r2SCAN run on tetragonal Ti2MnPt in P4/mmm finished: electronic density of states at the Fermi level N(E_F) = 0.84 per eV per atom
r2SCAN run on orthorhombic La5In2 in Ibam finished: electronic density of states at the Fermi level N(E_F) = 0.95 per eV per atom